DFT results

Q: What does DFT (PBE) give for Zn2SSe (No. 156) (-1% equibiaxial strain in (0001))?
A: The volume is 21.5 Å3/atom.

Task: estimate the HSE06@PBE result for NaKTaNbO6 (R3).
Answer: theoretical energy gap 6.10 eV

Task: estimate the DFT (PBEsol) result for CdSnPbSe3 (No. 107) (under an applied pressure of 4 GPa).
Answer: volume 24.3 Å3/atom

Task: estimate the DFT (PBEsol) result for HfO2 (Pca21) (+2.4% biaxial strain in the (010) plane, other dimensions held).
Answer: softest optical mode frequency at q = 0 (negative if unstable) 109.0 cm-1, orientationally averaged electronic relative permittivity εr,∞ 5.046 and orientationally averaged refractive index in the long-wavelength limit 2.246
Experiment gives unstrained HfO2 (phase not stated) an electronic permittivity of 4 (refractive index squared) and a refractive index of 1.95 (infrared).

Task: estimate the DFT (r2SCAN) result for PtPd2Fe (No. 69) (AFM, alternating (010) planes).
Answer: magnetization M 0.00 μ_B/atom

Task: estimate the PET-OMAD-S (machine-learned potential) result for Sn3V10Si3 (No. 189) (-2.4% equibiaxial strain in (10-10)).
Answer: volume 14.3 Å3/atom

Task: estimate the DFT (PBE) result for CdTe (No. 194).
Answer: calculated density 6.845 g cm⁻³, average nearest-neighbor distance ⟨dNN⟩ 3.076 Å, lattice constant a 4.336 Å, cell parameter along the c axis 7.152 Å and mean bond length between the Cd site and its 8 nearest neighbours 3.201 Å
In the lab, CdTe (zincblende, F-43m) shows a density of 5.854 g/cm³.

Task: estimate the DFT (PBE) result for GaBAs2 (P-6m2).
Answer: electronic DOS in a window of about ±0.2 eV centered on the Fermi energy 0.044 states/eV per atom